Calculated properties

When KNaAlGaTe4 (I222) is calculated with PET-OMAD-S+D3(BJ) (machine-learned potential), the G_Hill is 17.72 GPa, the Hill-averaged Young's modulus is 43.95 GPa, the max. Γ phonon freq. (computed cell) is 314.3 cm⁻¹, the mixing enthalpy with respect to I422 KNaAl₂Te₄ and I422 KNaGa₂Te₄ is 0.896 meV/atom, the Voigt-Reuss-Hill Poisson ratio ν_VRH is 0.240 and the speed of sound (longitudinal, polycrystalline) is 3.180 km/s. When AgInTe2 (R3m) is calculated with PET-OMat-S (machine-learned potential), the G_Hill is 9.63 GPa, the Hill-averaged Young's modulus is 26.35 GPa, the C11 is 52.58 GPa, the C12 is 32.69 GPa, the C13 is 20.51 GPa and the C33 is 50.08 GPa. When Sb (R-3m) is measured, the Young's modulus is 77.9 GPa (as-cast), the Poisson's ratio is 0.33 (293 K), the transverse speed of sound is 1800 m/s (295 K) and the Debye temperature is 200 K (0 to 300 K, approximate value). When Sb (trigonal, R-3m) is measured, the shear modulus is 20 GPa. When Sb (α-As type, R-3m) is measured, the longitudinal speed of sound is 3140 m/s. We ran PET-OMAD-S (machine-learned potential) on cubic antimony (Sb) (Im3̄m, cubic) and found that its G_Hill is 15.27 GPa, its Hill-averaged Young's modulus is 42.64 GPa, its Voigt-Reuss-Hill Poisson ratio ν_VRH is 0.396, its speed of sound (longitudinal, polycrystalline) is 3.376 km/s, its transverse sound velocity v_t of the polycrystalline aggregate is 1.400 km/s and its Debye temperature (elastic) is 159.3 K. We ran Stillinger-Weber (force field) on tetragonal ordered Cd₀.₂Zn₀.₈S (I4̄m2, tetragonal) and found that its G_Hill is 26.16 GPa, its Hill-averaged Young's modulus is 70.32 GPa, its C11 is 121.0 GPa, its C12 is 48.97 GPa, its C13 is 58.03 GPa and its C33 is 104.0 GPa. We ran PBEsol on Zn4S3Te (Amm2) and found that its G_Hill is 30.45 GPa, its Hill-averaged Young's modulus is 79.56 GPa, its Voigt-Reuss-Hill Poisson ratio ν_VRH is 0.306, its speed of sound (longitudinal, polycrystalline) is 4.803 km/s, its transverse sound velocity v_t of the polycrystalline aggregate is 2.538 km/s and its Debye temperature (elastic) is 304.7 K. We ran PET-OMat-S (machine-learned potential) on orthorhombic In₅AlAs₆ (Pmm2, orthorhombic) and found that its G_Hill is 27.46 GPa, its Hill-averaged Young's modulus is 69.77 GPa, its max. Γ phonon freq. (computed cell) is 323.5 cm⁻¹, its Voigt-Reuss-Hill Poisson ratio ν_VRH is 0.270, its empirically estimated Vickers hardness is 4.147 GPa and its speed of sound (longitudinal, polycrystalline) is 4.137 km/s. When rhombohedral YLuAl₂O₆ (R3, rhombohedral) is calculated with MACE-MPA-0 (machine-learned potential), the G_Hill is 80.98 GPa, the Hill-averaged Young's modulus is 211.1 GPa, the C11 is 320.1 GPa, the C12 is 143.4 GPa, the C13 is 113.7 GPa and the C33 is 247.7 GPa. Experiment gives Y (P63/mmc) a longitudinal speed of sound of 4.1 km/s (293 K). Experiment gives Y (hcp, P63/mmc) a Poisson's ratio of 0.258. Experiment gives Y (hexagonal, P63/mmc) a Debye temperature of 256 K (low-temperature value). Experiment gives Y (α, P63/mmc) a shear modulus of 25.5 GPa and a transverse speed of sound of 2420 m/s. We ran PBEsol on fcc yttrium (remark: doubtful) and found that its G_Hill is 24.73 GPa, its Voigt-Reuss-Hill Poisson ratio ν_VRH is 0.252, its speed of sound (longitudinal, polycrystalline) is 3.944 km/s, its transverse sound velocity v_t of the polycrystalline aggregate is 2.272 km/s and its Debye temperature (elastic) is 239.6 K.